Q: What does r2SCAN+rVV10 give for RbLiTlAsO4 [Cmc21]?
A: The atomic volume is 16.3 A^3/atom.

Task: estimate the r2SCAN result for Tl2Sb2TeSe3 [R3m].
Answer: atomic volume 30.7 A^3/atom